Computed values

We ran HISS on Sb substituting for S in Na2CoS2 in Ibam (1 in 12) and found that its net spin moment of the cell is 17 μB and its largest spin moment on one atom is 2.507 μB.
When the (110) surface of YbPdBi in F-43m (7.0 Å film) is calculated with DFT-HSE06, the work function is 3.80 eV.
When Mg4Ir2GeSi in #187 is calculated with DFT-HSE06, the calculated band gap is 0.00 eV.
When Cd substituting for Ga in BaCaZn2Ga2 in P-3m1 (1 in 8) is calculated with DFT-PBEsol, the density of states within about 0.4 eV of the Fermi level is 0.547 states/eV per atom.